Computed values

Hf3TiP5 (Cm) by r²SCAN → mass density 7.216 g/cm³, average nearest-neighbor distance ⟨d_NN⟩ 2.534 Å, cell parameter a 11.46 Å, lattice parameter b 5.163 Å, c lattice constant 8.082 Å, cell angle beta (conventional cell) 134.7 degrees
Zr5Sc3Fe2Co6 (C2, no. 5) by r²SCAN → mass density 6.841 g/cm³, average nearest-neighbor distance ⟨d_NN⟩ 2.731 Å, cell parameter a 6.356 Å, lattice parameter b 12.69 Å, c lattice constant 6.355 Å, cell angle beta (conventional cell) 90.12 degrees